Simulation summary

At the DFT-PBEsol level, Mo2GaC in P63/mmc (in the unit cell of Hf2GaC) shows a 300 K lattice-scattering resistivity in the basal plane of 51.05 micro-ohm cm, a phonon-limited electrical resistivity ρ_c at room temperature of 172.1 micro-ohm cm, a λ_ep of 1.059 and a mean free path l_e of conduction electrons at room temperature of 1.724 nm.
According to DFT-r2SCAN, Ti6CoSe2 in P-62m has a 300 K lattice-scattering resistivity in the basal plane of 171.3 micro-ohm cm, a phonon-limited electrical resistivity ρ_c at room temperature of 22.55 micro-ohm cm, a λ_ep of 0.359 and a mean free path l_e of conduction electrons at room temperature of 3.778 nm.
At the DFT-r2SCAN level, Zr2RuAl3 in R-3m shows a 300 K lattice-scattering resistivity in the basal plane of 62.98 micro-ohm cm, a phonon-limited electrical resistivity ρ_c at room temperature of 30.55 micro-ohm cm, a λ_ep of 0.571 and a mean free path l_e of conduction electrons at room temperature of 3.571 nm.
At the DFT-r2SCAN level, BaPtGa in P-6m2 shows a 300 K lattice-scattering resistivity in the basal plane of 35.51 micro-ohm cm, a phonon-limited electrical resistivity ρ_c at room temperature of 73.78 micro-ohm cm, a λ_ep of 0.641 and a mean free path l_e of conduction electrons at room temperature of 3.966 nm.
According to DFT-r2SCAN, Ca2Rh3P in R-3m has a 300 K lattice-scattering resistivity in the basal plane of 36.98 micro-ohm cm, a phonon-limited electrical resistivity ρ_c at room temperature of 33.74 micro-ohm cm, a λ_ep of 0.573 and a mean free path l_e of conduction electrons at room temperature of 5.081 nm.
According to DFT-r2SCAN, Hf2Ag in I4/mmm (in the unit cell of Ti2Ag) has a 300 K lattice-scattering resistivity in the basal plane of 19.59 micro-ohm cm, a phonon-limited electrical resistivity ρ_c at room temperature of 13.58 micro-ohm cm, a λ_ep of 0.377 and a mean free path l_e of conduction electrons at room temperature of 8.611 nm.
At the DFT-r2SCAN level, HfNbN2 in P-3m1 shows a 300 K lattice-scattering resistivity in the basal plane of 66.38 micro-ohm cm, a phonon-limited electrical resistivity ρ_c at room temperature of 62.97 micro-ohm cm, a λ_ep of 0.359 and a mean free path l_e of conduction electrons at room temperature of 5.013 nm.
According to DFT-r2SCAN, NbNiGe in P4/nmm has a 300 K lattice-scattering resistivity in the basal plane of 51.09 micro-ohm cm, a phonon-limited electrical resistivity ρ_c at room temperature of 19.65 micro-ohm cm, a λ_ep of 0.399 and a mean free path l_e of conduction electrons at room temperature of 4.017 nm.
According to DFT-r2SCAN, MgSi2 in R-3m has a 300 K lattice-scattering resistivity in the basal plane of 43.88 micro-ohm cm, a phonon-limited electrical resistivity ρ_c at room temperature of 21.37 micro-ohm cm, a λ_ep of 0.614 and a mean free path l_e of conduction electrons at room temperature of 6.213 nm.
At the DFT-r2SCAN level, HfZrGe2 in R-3m shows a 300 K lattice-scattering resistivity in the basal plane of 28.84 micro-ohm cm, a phonon-limited electrical resistivity ρ_c at room temperature of 27.44 micro-ohm cm, a λ_ep of 0.197 and a mean free path l_e of conduction electrons at room temperature of 13.92 nm.
At the DFT-r2SCAN level, WPd6Zn in P4/mmm shows a 300 K lattice-scattering resistivity in the basal plane of 33.98 micro-ohm cm, a phonon-limited electrical resistivity ρ_c at room temperature of 80.59 micro-ohm cm, a λ_ep of 0.253 and a mean free path l_e of conduction electrons at room temperature of 8.737 nm.
At the DFT-r2SCAN level, LaAgGa6 in P4/mmm shows a 300 K lattice-scattering resistivity in the basal plane of 18.62 micro-ohm cm, a phonon-limited electrical resistivity ρ_c at room temperature of 33.55 micro-ohm cm, a λ_ep of 0.367 and a mean free path l_e of conduction electrons at room temperature of 11.35 nm.
According to DFT-r2SCAN, ZrAg5 in P-62m has a 300 K lattice-scattering resistivity in the basal plane of 20.17 micro-ohm cm, a phonon-limited electrical resistivity ρ_c at room temperature of 32.83 micro-ohm cm, a λ_ep of 0.401 and a mean free path l_e of conduction electrons at room temperature of 5.752 nm.
At the DFT-r2SCAN level, CaZnCu in P4/nmm shows a 300 K lattice-scattering resistivity in the basal plane of 11.57 micro-ohm cm, a phonon-limited electrical resistivity ρ_c at room temperature of 38.41 micro-ohm cm, a λ_ep of 0.409 and a mean free path l_e of conduction electrons at room temperature of 8.208 nm.
At the DFT-r2SCAN level, Mg6AgSn in P4/mmm shows a 300 K lattice-scattering resistivity in the basal plane of 8.941 micro-ohm cm, a phonon-limited electrical resistivity ρ_c at room temperature of 8.085 micro-ohm cm, a λ_ep of 0.336 and a mean free path l_e of conduction electrons at room temperature of 14.29 nm.
According to DFT-r2SCAN, V6CO2 in P-31m has a 300 K lattice-scattering resistivity in the basal plane of 81.39 micro-ohm cm, a phonon-limited electrical resistivity ρ_c at room temperature of 58.01 micro-ohm cm, a λ_ep of 0.872 and a mean free path l_e of conduction electrons at room temperature of 1.533 nm.